formula, case, method, remark, result
amorphous In-Ga-Zn oxide (In:Ga:Zn = 2:3:1), "H atom (neighbours Ga at 1.62 Å (which has 3 O), In at 2.17 Å (5 O); nearest O at 2.66 and 2.78 Å) at an O vacancy holding one H (charge 0; as H on metal; the missing O was bonded to 1 In, 2 Ga and 1 Zn; nearest metals Ga at 1.8 Å, Ga at 2.2 Å, In at 2.4 Å, Zn at 2.9 Å and Ga at 3.6 Å)", LAK on r2SCAN geometries, a learned potential made the glass; it may ionize in a larger cell; this form is never the stable one in HSE06, net s spin on the atom (in its PAW sphere) 0.001 electrons
*CH₃CH₂I → *C₂H₅ + *I on Ir(111) predosed with chlorine to 7.8 atoms nm⁻², in-plane cell area 1.03 nm², rev-vdW-DF2, "this method missed its lab check on clean surfaces' barriers; the barrier may be too high, as the path starts above the reactants' lowest state; the layer rearranges into a higher form than its reference, and a lower one may exist; the search may have missed a lower arrangement of the layer; a lower path, on which other bonds change too, may exist", "activation barrier from the adsorbed reactant 1.65 eV; energy of the transition state relative to the gas-phase reactant 1.19 eV; energy of the transition state less that on the clean surface, both relative to the gas 2.15 eV"